Calculated properties

An isolated sheet of TaVMoO$_{8}$ (tantalum vanadium molybdenum oxide) was studied in SevenNet-0 (machine-learned potential), where its energy of mixing from V2MoO8 and Ta2MoO8 as such sheets equals 1.250 meV/atom.